Computed values

According to HSE06, a •Si≡Si_3 centre near the interface of Si(001)/SiO$_{2}$/Hf$_{0.5}$Zr$_{0.5}$O$_{2}$ (0.7 Å deep in Si, interface 4, bottom Si(001)/SiO$_{2}$ interface) (remark: one site in one model; this method failed its lab check) has a vertical transition level relative to the Si valence band maximum, q = 0 → -1 of 1.09 eV, an E$_{relax}$ after vertical transition (0 → -1) of 0.31 eV, a vertical transition level relative to the Si valence band maximum, q = -1 → 0 of 0.36 eV, an E$_{relax}$ after vertical transition (-1 → 0) of 0.42 eV and a ΔQ between the relaxed geometries of charge states 0 and -1 of 2.8 amu^½ Å.